Simulation summary

the gas-phase reaction RuO4 + Si(OOH)(OSiH3)3 → RuO3(OOSi(OSiH3)3)(OH) (second reactant: a molecular model of a hydroperoxide; surface modeled: silica) was studied in ωB97X-D3(BJ) (remark: a species has a lower, rearranged form), where its separation in the product of the hydrogen and oxygen atoms whose bond was cleaved equals 2.14 Å, its H-O Mayer BO (cleaved bond, product) equals 0.00, its distance between the newly bonded Ru and O atoms in the product equals 2.03 Å, its Ru-O Mayer BO (bond formed, product) equals 0.70, its distance between the newly bonded H and O atoms in the product equals 0.99 Å and its H-O Mayer BO (bond formed, product) equals 0.89.
Within ωB97X-D3(BJ), the transition state of the gas-phase reaction Ru(C6H6) + C6H5OH → RuH(OC6H5)(C6H6) (triplet path; second reactant: a molecular model of a phenolic hydroxyl; surface modeled: an oxidised carbon mask, or a resist) (remark: another of the model's groups binds in the highest saddle, which may lie too low) is found to have a length of the H-O bond being cleaved of 1.47 Å, a Mayer bond order of the scissile hydrogen–oxygen bond of 0.28, a length of the developing ruthenium–hydrogen bond of 1.70 Å, a Mayer bond index for the forming Ru-H bond of 0.63, a length of the developing ruthenium–oxygen bond of 2.59 Å and a Mayer bond index for the forming Ru-O bond of 0.19.
the reactant complex of the gas-phase reaction Al(CH3CH(CH3)O)(CH3)2 + cyclo[NHSiH2NHSiH2] → Al(cyclo[NSiH2NHSiH2])(CH3)2 + CH3CH(CH3)OH (singlet; second reactant: a molecular model of a silazane ring of two Si; surface modeled: silicon nitride) was studied in ωB97X-D3(BJ), where its H–O distance (bond formed in the reaction) equals 3.62 Å and its Mayer bond order of the H–O bond formed in the reaction equals 0.00.
the product complex of the gas-phase reaction Hf(CH3O)(MeCp)2(CH3) + SiH3OH → Hf(OSiH3)(MeCp)2(CH3) + CH3OH (singlet; second reactant: a molecular model of a lone silanol, in its smallest model; surface modeled: silica) was studied in ωB97X-D3(BJ), where its H–O distance (bond formed in the reaction) equals 0.97 Å and its Mayer bond order of the H–O bond formed in the reaction equals 0.90.
the transition state of the gas-phase reaction Hf(CH3O)3Cp + B(OH)(OSiH3)2 → Hf(OB(OSiH3)2)(CH3O)2Cp + CH3OH (singlet path; second reactant: a molecular model of boron's hydroxyl; surface modeled: silica) was studied in ωB97X-D3(BJ), where its length of the developing hydrogen–oxygen bond equals 1.22 Å and its Mayer bond index for the forming H-O bond equals 0.48.
the transition state of the gas-phase reaction Mo(MeCp)(CO)(NO) + SiH3OH → MoH(OSiH3)(MeCp)(CO)(NO) (singlet path; second reactant: a molecular model of a lone silanol, in its smallest model; surface modeled: silica) was studied in ωB97X-D3(BJ), where its length of the H-O bond being cleaved equals 1.38 Å, its Mayer bond order of the scissile hydrogen–oxygen bond equals 0.28, its length of the developing molybdenum–hydrogen bond equals 1.75 Å, its Mayer bond index for the forming Mo-H bond equals 0.45, its length of the developing molybdenum–oxygen bond equals 2.14 Å and its Mayer bond index for the forming Mo-O bond equals 0.47.
the transition state of the gas-phase silylation Ir(acac)(CO)2 + SiH2Cl2 → Ir(SiHCl2)(CO)2 + Hacac (singlet path, step 2 of 2; Hacac: acetylacetone (enol), acac: acetylacetonate) was studied in ωB97X-D3(BJ), where its H–O distance (bond formed in the reaction) equals 1.76 Å and its Mayer bond order of the H–O bond formed in the reaction equals 0.06.
the reactant complex of the gas-phase reaction Hf(CH3O)(MeCp)2(CH3) + B(OH)(OSiH3)2 → Hf(OB(OSiH3)2)(MeCp)2(CH3) + CH3OH (singlet; second reactant: a molecular model of boron's hydroxyl; surface modeled: silica) was studied in ωB97X-D3(BJ), where its H–O distance (bond formed in the reaction) equals 1.73 Å and its Mayer bond order of the H–O bond formed in the reaction equals 0.10.